r2SCAN gives Ti4PdPt3Sn3Si [R3m] a formation energy of -0.88 eV per atom.

LDA predicts that Ti2Pt2GeSi [R3m] (remark: doubtful: it includes the strain energy of another functional's geometry) has a formation energy of -0.95 eV per atom.

In the lab, Ta2O5 (β, orthorhombic) shows a formation enthalpy of -2047.3 kJ/mol. SevenNet-0 (machine-learned potential) predicts that Ta2O5 [Pmmn] has a formation energy of -2.89 eV per atom.

rSCAN predicts that CsMgCl3 (cesium magnesium chloride) [P6_3/mmc] (remark: doubtful: it includes the strain energy of another functional's geometry) has a formation energy of -2.25 eV per atom.

PBE gives Cs3OI [P6_3/mmc] a formation energy of -1.32 eV per atom.

LDA predicts that MnTiI6 [R3] (remark: doubtful: it includes the strain energy of another functional's geometry) has a formation energy of -0.91 eV per atom.

AM05 predicts that Cs3Rb2Ca2As3 [Imm2] has a formation energy of -0.65 eV per atom.

PET-OMAD-S (machine-learned potential) predicts that Si3C [R3m] has a formation energy of 0.24 eV per atom.